First-principles data

La6In2N (#225); r2SCAN; lattice constant a 10.30 angstrom; crystal density 6.547 g/cm^3; mean NN distance 2.762 angstrom; closest atom–atom distance 2.511 angstrom
Cs2PaF7 (#15); PET-MAD-S 1.6 (machine-learned potential); formation energy from the elements -3.82 eV/atom
Y2RhSi2, (100)-oriented slab, film thickness ~13 Å, plane indexed on the ordered lattice, Lu replacing the outermost Y atoms; PBEsol; work function Φ 3.66 eV
(1 0 1)-oriented Ga2SnBi2 surface (#139), t_film = 11.2 Å; HISS; calculated band gap 0.00 eV
Cs3MnH5 (I4/mcm), Rb substituting for Cs (8-fold site), 1 in 12; LDA; calculated maximum bandgap in the neighbourhood of the Fermi energy 1.256 eV; calculated highest occupied to lowest unoccupied eigenvalue gap 1.256 eV
(0 1 0)-oriented SrSnS2 surface (#11), t_film = 10.4 Å; vdW-DF2; ionization potential 4.24 eV
LaZnC (#12), Mg_Zn center, 1 out of 8; r2SCAN; density of states N(E) averaged over approximately EF ± 0.4 eV 0.650 states/eV per atom
Ta3V2CN4 (#187), C_N^0 center (next to 6 Ta), calculated in a cell of 40 atoms; rMS-RPBEl; density of states N(E) averaged over approximately EF ± 0.4 eV 0.443 states/eV per atom
(1 0 0)-oriented TaPd2 surface (#71), t_film = 4.3 Å; HISS+SOC (remark: doubtful); work function Φ 4.55 eV
Ca3Ni4In4 (#217); PET-OMat-S (machine-learned potential); formation energy from the elements -0.32 eV/atom
(1 0 0)-oriented orthorhombic lanthanum disulfide surface, t_film = 8.0 Å; HSE06 (remark: doubtful: the cells may differ in a second way, such as a distortion that only some of them made, so their differences needn't come from the stated change); calculated Eg (direct) 2.673 eV
LiSnBr3 (#36); r²SCAN+rVV10; directionally averaged hole effective mass (harmonic mean) 2.137 mₑ
BiScTe3 (#160); r²SCAN+D3(BJ); mean atomic volume 31.5 Å3/atom
Au8AgIn2 (#71); PBEsol; lowest ω_opt(Γ) (< 0 if imaginary) 45.62 cm⁻¹
Ca2Pd9Bi (#123), V_Pd^0 center (site 2 of 4), calculated in a cell of 24 atoms; HISS; density of states N(E) averaged over approximately EF ± 0.4 eV 0.264 states/eV per atom
Y2FeNiGe4 (#38); PBEsol; Debye temperature ΘD from the average sound velocity 291.4 K